Simulation summary

B-niobium pentoxide in C2/c, monoclinic, -1.5% uniaxial strain along [100]
functional: DFT (PBE)
remark: doubtful
hole mass (harmonic mean over directions): 2.597 m_e

tetragonal ordered Hf0.5Zr0.5O2 in P-4m2, tetragonal, +1% uniaxial strain along [001]
functional: DFT (PBE)
remark: doubtful
hole mass (harmonic mean over directions): 1.299 m_e

LiLa4AuO8 in Cmmm, +4.5% uniaxial strain along [001]
functional: DFT (PBE)
hole mass (harmonic mean over directions): 3.973 m_e

monoclinic Al5InP6 in Cm, monoclinic
functional: DFT (PBE)
hole mass (harmonic mean over directions): 0.409 m_e

orthorhombic Hf2LaKO6 in Amm2, orthorhombic
functional: PBE+U
hole mass (harmonic mean over directions): 1.335 m_e

monoclinic Al2Ga2SiO8 in Cm, monoclinic, +1.5% biaxial strain in the (001) plane, other dimensions held
functional: DFT (r2SCAN)
hole mass (harmonic mean over directions): 3.612 m_e
energy relative to the unstrained cell: 6.111 meV/atom
mean in-plane stress, positive in tension: 6.771 GPa

SnSiN2O in Cc
functional: rev-vdW-DF2
remark: doubtful
hole mass (harmonic mean over directions): 3.008 m_e

CsAlSe2 in Fd-3m
functional: DFT (PBE)
remark: doubtful
hole mass (harmonic mean over directions): 0.791 m_e

monoclinic TiSi2O6 in C2, monoclinic, +2% biaxial strain in the (100) plane, other dimensions held
functional: DFT (r2SCAN)
hole mass (harmonic mean over directions): 2.571 m_e

SnS2, sheet
functional: TPSS
hole mass (harmonic mean over directions): 0.472 m_e

ScY2AlO6 in R3
functional: WC
hole mass (harmonic mean over directions): 1.808 m_e

trigonal ordered Mg0.375Zn0.625O in P3m1, trigonal, +3% uniaxial strain along [1-100]
functional: DFT (PBEsol)
hole mass (harmonic mean over directions): 0.763 m_e
energy relative to the unstrained cell: 4.067 meV/atom
uniaxial stress, positive in tension: 3.719 GPa

Al3AsSb2 in Cc
functional: DFT (PBE)
hole mass (harmonic mean over directions): 0.196 m_e

monoclinic ordered CdSe0.25Te0.75 in Cm, monoclinic, -2.4% biaxial strain in the (100) plane
functional: DFT (r2SCAN)
hole mass (harmonic mean over directions): 0.239 m_e
energy relative to the unstrained cell: 9.810 meV/atom
mean in-plane stress, positive in tension: -1.862 GPa

19H-silicon carbide, +2.4% biaxial strain in the (0001) plane
functional: DFT (r2SCAN)
hole mass (harmonic mean over directions): 0.503 m_e
experiment: unstrained SiC (6H, P63mc): hole mass 1 m_e

cubic Na6Se2O8FCl in Fm-3m, cubic, on the lattice of Na6S2O8FCl
functional: DFT (PBEsol)
remark: doubtful
hole mass (harmonic mean over directions): 4.677 m_e